crystal	symmetry	case	theory	formation energy with Fermi level in mid gap [eV]
Na2PdP2O7	C2/c, #15	C at the O position, site 8f at 0.11 0.22 0.01, in the growth that favours it most	r²SCAN with HSE06 band edges	6.86
MgSn(BO3)2	R-3	Be on B's site, in the growth that favours it most	r²SCAN with HSE06 band edges	1.20